DFT results

orthorhombic TiNbO4 (100) (Cmmm), 13.2 Å film / PBEsol / mean nearest-neighbour (NN) spacing 1.908 Å / film thickness measured between the outermost atomic centers 12.79 Å / shortest interatomic distance d_min 1.812 Å
trigonal InAlPSb (P3m1), neutral antisite Al on the P sublattice (Al_{P}), 36-atom cell / PBE0 / total magnetic moment per cell 2 μB / highest spin moment of any atom 0.107 μB
trigonal CO2 (carbon dioxide) (P3_121), (0001)-oriented surface, 7.7 Å film / PBE0@PBE / calculated smallest valence-to-conduction band gap at the same k-point 8.594 eV
trigonal CaMn2P2 (P-3m1) / PBEsol / DOS within ~0.2 eV of EF 0.665 states/eV per atom / electron spin polarization in an energy window around EF 13.77 % / highest spin moment of any atom 1.725 μB
Ag3Pd (Pm-3m) / PBE / V/N 17.2 Å³ per atom
monoclinic AuAsO4 (C2/c), neutral vacant Au site (Va_{Au}), 36-atom cell / PBE / total magnetic moment per cell 2.966 μB / highest spin moment of any atom 0.444 μB
TiTaAl6 (P4/mmm), Sn substituting for Al (next to 8 Al and 4 Ta), 1 in 24 / PBE / lattice constant a 3.870 Å / lattice parameter c 8.648 Å / average distance from the dopant site to its 12 nearest neighbors 2.904 Å / per-atom volume change ΔV/V0 1.550 %
rhombohedral Fe2O3 (iron sesquioxide) (R-3c), (0001)-oriented surface, 8.8 Å film / PBEsol / surface energy per unit area 1.46 J m⁻²; vs measured: Fe2O3 (haematite, R-3c): mean surface energy = 1.357 J/m² (surface free energy in vacuo)